Formula; System; Functional; Remark; lg of the rate of uptake on Si3N4 divided by the rate of uptake on SiO2, T = 150 °C; lg of the rate of uptake on Si3N4 divided by the rate of uptake on SiO2, T = 250 °C; lg of the rate of uptake on Si3N4 divided by the rate of uptake on SiO2, T = 350 °C
amorphous Si3N4 with 4.3 NH2 and 4.3 NH per nm² versus amorphous SiO2 with 4.1 OH per nm²; "initial uptake of HfCl4 after the inhibitor bis(dimethylamino)dimethylsilane (100 Pa; a layer with a one-molecule gap in each cell wherever it stays), precursor at 10 Pa"; transition-state theory on HSE06-D3(BJ)//r2SCAN+rVV10 (no better than guessing on published processes); "r2SCAN+rVV10 missed its lab check on sticking probabilities; first steps on ideal surfaces, not a film's selectivity; one patch of a glass that a learned potential made; the slab has a lower form; this approach missed its lab check on selectivity; uptake on Si3N4 may be too high; uptake on SiO2 may be too high"; 0.0; 0.4; 1.0